First-principles data

monoclinic AuAg<sub>7</sub>InSb in Pm, monoclinic by GGA-PBEsol => mean distance between the antimony site and the 12 closest atoms 3.212 Å